First-principles data

| crystal | theory | remark | SD of the (+2/0) CTL over sites [eV] | site-to-site variation (standard deviation) of the +2/0 level, after any energetically favorable hop at each charge [eV] |
|---|---|---|---|---|
| V_O with two trapped H atoms in a-InGaZnO4 quenched at 270 K/ps | DFT-r2SCAN | a learned potential made the glass; not checked against measurements; the RPA puts such levels lower in energy | 0.14 | 0.15 |